DFT results

According to LAK ΔSCF on r2SCAN geometries, an In atom (neighbours O at 2.01, 2.18, 2.19, 2.31 and 2.34 Å; H at 1.86 Å; nearest metal In at 3.12 Å; 1.86 Å from the defect) at an O vacancy holding one H (charge +1; as H on metal; the missing O was bonded to 3 In and 1 Ga; nearest metals In at 2.0 Å, In at 2.1 Å, Ga at 2.1 Å, In at 2.7 Å and Ga at 3.7 Å) in amorphous indium-gallium oxide (3:1 In:Ga) (remark: not checked against measurements; a learned potential made the glass; without the cell's charged background, about 0.2 eV higher per unit of positive charge) has a core-level In 3d binding-energy shift (relative to its element's mean in the defect-free film) of -0.07 eV. According to LAK ΔSCF on r2SCAN geometries, an In atom (with a share of the trapped electrons; neighbours O at 2.13, 2.27, 2.31, 2.34 and 2.49 Å; nearest metal Zn at 2.78 Å; 1.79 Å from the defect) at an O vacancy with one H 2.3 Å away (charge -1; as H on metal; the missing O was bonded to 1 In and 2 Zn; the metals nearest to the vacant site are Zn at 1.5 Å, Zn at 1.6 Å, In at 1.8 Å, In at 3.0 Å and In at 3.7 Å) in amorphous indium-zinc oxide (5:1 In:Zn) (remark: not checked against measurements; a learned potential made the glass; it may ionize in a larger cell; metals trap two of the electrons, and in HSE06 such forms are almost never as stable as charge +1; without the cell's charged background, about 0.2 eV higher per unit of positive charge) has a core-level In 3d binding-energy shift (relative to its element's mean in the defect-free film) of -0.34 eV. At the r2SCAN ΔSCF level, an In atom (with a share of the trapped electrons; neighbours O at 2.11, 2.16, 2.22, 2.34 and 2.42 Å; nearest metal In at 2.90 Å; 2.87 Å from the defect) at interstitial H (charge -1; as a hydroxyl; nearest metals Zn at 2.3 Å, Zn at 2.4 Å, Zn at 2.5 Å, In at 2.9 Å and Zn at 2.9 Å) in a-In–Ga–Zn–O with cation ratio In:Ga:Zn = 5:1:6 (remark: not checked against measurements; a learned potential made the glass; it may ionize in a larger cell; metals trap two of the electrons, and in HSE06 such forms are almost never as stable as charge +1; includes a lasting rearrangement of the glass; without the cell's charged background, about 0.2 eV higher per unit of positive charge) shows a core-level In 3d binding-energy shift (relative to its element's mean in the defect-free film) of -0.42 eV. According to HSE06 ΔSCF on r2SCAN geometries, an In atom (neighbours O at 2.10, 2.14, 2.17, 2.19, 2.35 and 2.43 Å; nearest metal Ga at 2.87 Å; 2.62 Å from the defect) at interstitial H (charge +1; as a hydroxyl; nearest metals Zn at 2.3 Å, In at 2.6 Å, In at 2.6 Å, In at 2.6 Å and In at 3.0 Å) in amorphous In-Ga-Zn oxide (In:Ga:Zn = 3:1:1) (remark: not checked against measurements; a learned potential made the glass; the structure isn't a minimum in HSE06; includes a lasting rearrangement of the glass; without the cell's charged background, about 0.2 eV higher per unit of positive charge) has a core-level In 3d binding-energy shift (relative to its element's mean in the defect-free film) of 0.72 eV. At the HSE06 ΔSCF on r2SCAN geometries level, an In atom (with a share of the trapped electrons; neighbours O at 2.22, 2.27, 2.34 and 2.39 Å; H at 2.12 Å; nearest metal In at 2.84 Å; 1.73 Å from the defect) at an O vacancy holding one H (charge -1; as H on metal; the missing O was bonded to 2 In and 2 Zn; nearest metals In at 1.7 Å, Zn at 1.9 Å, In at 2.1 Å, Zn at 2.4 Å and Ga at 3.4 Å) in a-InGaZnO4 cooled at a rate of 3 × 10¹² K/s (remark: not checked against measurements; a learned potential made the glass; it may ionize in a larger cell; metals trap two of the electrons, and in HSE06 such forms are almost never as stable as charge +1; without the cell's charged background, about 0.2 eV higher per unit of positive charge) shows a core-level In 3d binding-energy shift (relative to its element's mean in the defect-free film) of 0.11 eV. According to HSE06 ΔSCF on r2SCAN geometries, a metal with a share of the trapped electrons at interstitial H (charge -1; with two electrons trapped on metals) in amorphous indium-zinc oxide (2:1 In:Zn) (remark: not checked against measurements; a learned potential made the glass; without the cell's charged background, about 0.2 eV higher per unit of positive charge; most sites may ionize in a larger cell; some sites aren't minima in HSE06; most sites include a lasting rearrangement of the glass; most sites are probably less stable than at charge +1) has a core-level In 3d binding-energy shift (relative to its element's mean in the defect-free film, mean over 49 sites where that is In) of -0.42 eV, a core-level In 3d binding-energy shift (relative to its element's mean in the defect-free film, lowest of 49 sites where that is In) of -1.25 eV, a core-level In 3d binding-energy shift (relative to its element's mean in the defect-free film, highest of 49 sites where that is In) of 0.14 eV, a core-level In 3d binding-energy shift (relative to its element's mean in the defect-free film, mean over the 10 sites where it's bonded to 3 O) of -0.25 eV, a core-level In 3d binding-energy shift (relative to its element's mean in the defect-free film, mean over the 32 sites where it's bonded to 4 O) of -0.44 eV and a core-level In 3d binding-energy shift (relative to its element's mean in the defect-free film, mean over the 7 sites where it's bonded to 5 O) of -0.56 eV. At the r2SCAN ΔSCF level, an In atom (neighbours O at 2.08, 2.10, 2.26, 2.30 and 2.61 Å; H at 1.83 Å; nearest metal In at 3.44 Å; 1.83 Å from the defect) at interstitial H (charge -1; as H on metal; nearest metals In at 1.8 Å, In at 1.9 Å, Zn at 3.0 Å, In at 3.2 Å and Ga at 3.2 Å) in a-In–Ga–Zn–O with cation ratio In:Ga:Zn = 3:2:1 (remark: not checked against measurements; a learned potential made the glass; usually not the lowest form at this charge; includes a lasting rearrangement of the glass; without the cell's charged background, about 0.2 eV higher per unit of positive charge) shows a core-level In 3d binding-energy shift (relative to its element's mean in the defect-free film) of 0.11 eV.